{"compound": "Ba2Sr3Pd", "space_group": "Immm", "system": "-0.8% (001) biaxial strain", "method": "HSE06 hybrid DFT", "lowest optical phonon at the zone centre (negative if imaginary) [cm⁻¹]": 31.00}
{"compound": "CsK2RbAu2P2", "space_group": "Pm", "system": "(001) biaxial strain, ε_∥ = +2%, ε_⊥ = 0", "method": "DFT (PBEsol)", "lowest optical phonon at the zone centre (negative if imaginary) [cm⁻¹]": 34.47}
{"compound": "TaRu2Co", "space_group": "P4/mmm", "method": "DFT (PBEsol)", "lowest optical phonon at the zone centre (negative if imaginary) [cm⁻¹]": 127.6, "resistivity from phonons at 300 K (in the basal plane) [μΩ cm]": 12.11, "resistivity from phonons at 300 K (along c) [μΩ cm]": 12.42, "electron-phonon coupling constant λ": 0.489, "electrons' mean free path at 300 K [nm]": 5.922}
{"compound": "HgZn4SSe4", "space_group": "R3m", "method": "PET-OMat-S (machine-learned potential)", "lowest optical phonon at the zone centre (negative if imaginary) [cm⁻¹]": 24.93, "mean lattice thermal conductivity at 300 K [W/(m K)]": 1.744, "lattice thermal conductivity across the c axis at 300 K [W/(m K)]": 2.256, "lattice thermal conductivity along the c axis at 300 K [W/(m K)]": 0.721, "mean lattice thermal conductivity at 300 K with a single isotope of each element [W/(m K)]": 1.791}
{"compound": "Mg2Zn2SeTe3", "space_group": "Cm", "system": "constrained to the Mg2Zn2STe3 lattice", "method": "DFT (PBEsol)", "lowest optical phonon at the zone centre (negative if imaginary) [cm⁻¹]": 33.52, "mean electronic relative permittivity": 6.926, "long-wavelength refractive index (mean over directions)": 2.632}
{"compound": "LiZnSeCl", "space_group": "R3m", "method": "DFT (PBEsol)", "lowest optical phonon at the zone centre (negative if imaginary) [cm⁻¹]": 64.20, "mean lattice thermal conductivity at 300 K [W/(m K)]": 8.272, "lattice thermal conductivity across the c axis at 300 K [W/(m K)]": 10.33, "lattice thermal conductivity along the c axis at 300 K [W/(m K)]": 4.154, "mean lattice thermal conductivity at 300 K with a single isotope of each element [W/(m K)]": 8.575, "mean electronic relative permittivity": 4.587}
{"compound": "La6MnZnN2", "space_group": "I4/mmm", "system": "-2.4% (110) biaxial strain", "method": "MACE-MPA-0 (machine-learned potential)", "lowest optical phonon at the zone centre (negative if imaginary) [cm⁻¹]": 32.03}
{"compound": "In4GaAlN6", "space_group": "P3m1", "method": "DFT (PBEsol)", "lowest optical phonon at the zone centre (negative if imaginary) [cm⁻¹]": 50.54, "mean lattice thermal conductivity at 300 K [W/(m K)]": 53.27, "lattice thermal conductivity across the c axis at 300 K [W/(m K)]": 61.42, "mean lattice thermal conductivity at 300 K with a single isotope of each element [W/(m K)]": 54.05}
{"compound": "Nb3Al2", "space_group": "P4/mbm", "method": "DFT (PBEsol)", "lowest optical phonon at the zone centre (negative if imaginary) [cm⁻¹]": 101.2}
{"compound": "Zr2TiN3", "space_group": "Immm", "method": "DFT (PBEsol)", "lowest optical phonon at the zone centre (negative if imaginary) [cm⁻¹]": 168.1, "electron-phonon coupling constant λ": 0.817, "electrons' mean free path at 300 K [nm]": 3.920}
{"compound": "SrRhZn", "space_group": "P-6m2", "method": "DFT (PBEsol)", "lowest optical phonon at the zone centre (negative if imaginary) [cm⁻¹]": 108.3, "resistivity from phonons at 300 K (in the basal plane) [μΩ cm]": 6.332, "resistivity from phonons at 300 K (along c) [μΩ cm]": 26.87, "electron-phonon coupling constant λ": 0.157, "electrons' mean free path at 300 K [nm]": 20.01}
{"compound": "KAgF6", "space_group": "R-3m", "system": "at 4.5 GPa", "method": "r2SCAN meta-GGA", "lowest optical phonon at the zone centre (negative if imaginary) [cm⁻¹]": -79.41, "mean electronic relative permittivity": 3.206, "long-wavelength refractive index (mean over directions)": 1.790}
{"compound": "ZnAlAsTe", "space_group": "R3m", "method": "r2SCAN meta-GGA", "lowest optical phonon at the zone centre (negative if imaginary) [cm⁻¹]": 58.31, "mean lattice thermal conductivity at 300 K [W/(m K)]": 22.84, "lattice thermal conductivity across the c axis at 300 K [W/(m K)]": 24.52, "lattice thermal conductivity along the c axis at 300 K [W/(m K)]": 19.49, "mean lattice thermal conductivity at 300 K with a single isotope of each element [W/(m K)]": 23.81}
{"compound": "MnCuAl2", "space_group": "P4/mmm", "method": "PET-OMat-S (machine-learned potential)", "remark": "doubtful: it relaxed to a cell whose proportions differ from the given one's by over 8%", "lowest optical phonon at the zone centre (negative if imaginary) [cm⁻¹]": 166.0}
{"compound": "Pd2Cu3In", "space_group": "P-62m", "method": "DFT (PBEsol)", "lowest optical phonon at the zone centre (negative if imaginary) [cm⁻¹]": 80.13, "resistivity from phonons at 300 K (in the basal plane) [μΩ cm]": 5.346, "resistivity from phonons at 300 K (along c) [μΩ cm]": 5.253, "electron-phonon coupling constant λ": 0.233, "electrons' mean free path at 300 K [nm]": 16.91}
{"compound": "MgSc2SnN4", "space_group": "I-42m", "method": "HSE06 hybrid DFT", "lowest optical phonon at the zone centre (negative if imaginary) [cm⁻¹]": 198.6}
{"compound": "CdCuSb2", "space_group": "Amm2", "method": "DFT (PBEsol)", "lowest optical phonon at the zone centre (negative if imaginary) [cm⁻¹]": 58.72}
{"compound": "Li2Mg2SbBi", "space_group": "P4mm", "method": "DFT (PBEsol)", "lowest optical phonon at the zone centre (negative if imaginary) [cm⁻¹]": 58.48}
{"compound": "ordered Si0.625Ge0.375", "space_group": "P1", "method": "GFN1-xTB (tight binding)", "lowest optical phonon at the zone centre (negative if imaginary) [cm⁻¹]": 96.61}
{"compound": "HfTe2", "space_group": "P63mc", "system": "+2% biaxial strain in the (0001) plane", "method": "r²SCAN+rVV10", "lowest optical phonon at the zone centre (negative if imaginary) [cm⁻¹]": 16.23}
{"compound": "Cs5K3S2Se2", "space_group": "Cm", "system": "-1.2% uniaxial strain along [100]", "method": "DFT (PBEsol)", "lowest optical phonon at the zone centre (negative if imaginary) [cm⁻¹]": 34.05, "mean electronic relative permittivity": 3.555, "long-wavelength refractive index (mean over directions)": 1.885}
{"compound": "Mg3Pt2Au", "space_group": "P4/mmm", "system": "+0.75% (110) biaxial strain", "method": "r2SCAN meta-GGA", "lowest optical phonon at the zone centre (negative if imaginary) [cm⁻¹]": 57.28}
{"compound": "Ba2SiGeO6", "space_group": "Fm-3m", "method": "DFT (PBEsol)", "remark": "doubtful: two programs disagree under PBEsol", "lowest optical phonon at the zone centre (negative if imaginary) [cm⁻¹]": -105.5}
{"compound": "PtZn2Ga", "space_group": "P63/mmc", "method": "HSE06 hybrid DFT", "lowest optical phonon at the zone centre (negative if imaginary) [cm⁻¹]": 54.18}
{"compound": "Mn2Ge", "space_group": "P63/mmc", "system": "-1% (0001) biaxial strain", "method": "SevenNet-0 (machine-learned potential)", "lowest optical phonon at the zone centre (negative if imaginary) [cm⁻¹]": -112.3}
{"compound": "Cs2NaInI4", "space_group": "P2/m", "system": "(001) biaxial strain, ε_∥ = +3%, ε_⊥ = 0", "method": "DFT (PBEsol)", "lowest optical phonon at the zone centre (negative if imaginary) [cm⁻¹]": 17.93, "mean electronic relative permittivity": 3.620, "long-wavelength refractive index (mean over directions)": 1.903}
{"compound": "Ba2Bi2O2S3", "space_group": "C2/m", "system": "(100) biaxial strain, ε_∥ = -2.25%, ε_⊥ = 0", "method": "r2SCAN meta-GGA", "lowest optical phonon at the zone centre (negative if imaginary) [cm⁻¹]": 49.15, "mean electronic relative permittivity": 6.988, "long-wavelength refractive index (mean over directions)": 2.644}
{"compound": "HfFe4Au", "space_group": "F-43m", "method": "HSE06 hybrid DFT", "lowest optical phonon at the zone centre (negative if imaginary) [cm⁻¹]": 97.97}
{"compound": "Cd2Mg2S3Se", "space_group": "Pmm2", "system": "at a pressure of 1 GPa", "method": "DFT (PBEsol)", "lowest optical phonon at the zone centre (negative if imaginary) [cm⁻¹]": 42.29, "mean electronic relative permittivity": 5.294, "long-wavelength refractive index (mean over directions)": 2.301}
{"compound": "NiRh5", "space_group": "P-6m2", "method": "PET-OMat-S (machine-learned potential)", "lowest optical phonon at the zone centre (negative if imaginary) [cm⁻¹]": 59.18}
{"compound": "Na2AlH5", "space_group": "P4/mmm", "method": "DFT (PBEsol)", "lowest optical phonon at the zone centre (negative if imaginary) [cm⁻¹]": -268.9, "mean electronic relative permittivity": 3.177, "long-wavelength refractive index (mean over directions)": 1.782}
{"compound": "FrCs2TaO4", "space_group": "I-42m", "method": "DFT (PBEsol)", "lowest optical phonon at the zone centre (negative if imaginary) [cm⁻¹]": -44.38}